{"formula": "GaAs", "sg": "F-43m, No. 216", "case": "Si substituting for As at the As-core Lomer edge dislocation, Burgers vector 1/2⟨110⟩, line along ⟨110⟩, glide plane (001), core structure: 5/7 ring, one defect per 16.0 Å of line", "xc": "dielectric-dependent r2SCAN hybrid on r2SCAN geometries", "remark": "the same calculation in r2SCAN missed its lab check in Si; includes the potential of a charged line, which depends on the cell; the crystal between the cell's cores is strongly sheared", "binding energy to the dislocation (positive if they attract, charge -1) [eV]": 0.83}
{"formula": "SiC", "sg": "F-43m, No. 216", "case": "Li interstitial at the Si-core 90° Shockley partial dislocation, Burgers vector 1/6⟨112⟩, line along ⟨110⟩, glide plane (111), core structure: glide set, with the double-period reconstruction, one defect per 12.3 Å of line", "xc": "HSE06 on r2SCAN geometries", "remark": "the same calculation in r2SCAN missed its lab check in Si", "binding energy to the dislocation (positive if they attract, charge +1) [eV]": 0.48}
{"formula": "Si", "sg": "Fd-3m, No. 227", "case": "interstitial He at the perfect 60° dislocation, Burgers vector 1/2⟨110⟩, line along ⟨110⟩, glide plane (111), core structure: glide set, with a 5/7 ring and its core atoms paired along the line, one defect per 15.4 Å of line", "xc": "HSE06 on r2SCAN geometries", "remark": "the same calculation in r2SCAN missed its lab check", "binding energy to the dislocation (positive if they attract, Fermi level 0.23 eV above the valence band) [eV]": 0.76, "binding energy to the dislocation (positive if they attract, Fermi level 0.73 eV above the valence band) [eV]": 0.76}
{"formula": "GaP", "sg": "F-43m, No. 216", "case": "Mg_Ga at the Ga core of the 30° Shockley partial dislocation, Burgers vector 1/6⟨112⟩, line along ⟨110⟩, glide plane (111), core structure: glide set, with its core atoms paired along the line, one defect per 15.4 Å of line", "xc": "HSE06 on r2SCAN geometries", "remark": "the same calculation in r2SCAN missed its lab check in Si; includes the potential of a charged line, which depends on the cell", "binding energy to the dislocation (positive if they attract, Fermi level 0.71 eV above the valence band) [eV]": 0.89, "binding energy to the dislocation (positive if they attract, Fermi level 1.96 eV above the valence band) [eV]": 0.23}